Compound, Symmetry, Case, Theory, Result
FeCoSi, -, "(010)-cut slab, about 7 Å thick, with Zr for the outermost Co", PBEsol, vacuum work function 3.20 eV
AmP, Fm-3m, "(001) surface, 11.2 Å film", PBEsol+SOC, magnetic moment 2.82 μB/atom